Simulation summary

## a-In-Zn-O (cation ratio In:Zn = 1:1), O atom (bonded to 3 In and 1 Zn; to 4 In without the defect; 1.55 Å from the defect) at an O vacancy (charge +2; the missing O was bonded to 3 In and 1 Zn; nearest metals Zn at 2.1 Å, In at 2.2 Å, In at 2.5 Å, In at 2.7 Å and Zn at 3.4 Å)
DFT-r2SCAN results
remark: not checked against measurements; a learned potential made the glass; without the cell's charged background, about 0.2 eV higher per unit of positive charge; with the core hole its sign may differ
O 1s binding energy shift without final-state effects, relative to the O average in the defect-free film: 0.28 eV
O 1s BE shift (initial state only, same atom, defective minus pristine): 0.12 eV

## a-Ga-Zn-O (cation ratio Ga:Zn = 2:1), O atom (bonded to 2 Ga and 1 Zn; 3.70 Å from the defect) at interstitial H (charge -1; as H on metal; nearest metals Ga at 1.7 Å, Ga at 1.8 Å, Ga at 3.2 Å, Ga at 3.3 Å and Ga at 3.6 Å)
DFT-r2SCAN results
remark: not checked against measurements; a learned potential made the glass; usually not the lowest form at this charge; includes a lasting rearrangement of the glass; without the cell's charged background, about 0.2 eV higher per unit of positive charge; with the core hole its sign may differ
O 1s binding energy shift without final-state effects, relative to the O average in the defect-free film: -0.05 eV
O 1s BE shift (initial state only, same atom, defective minus pristine): -0.26 eV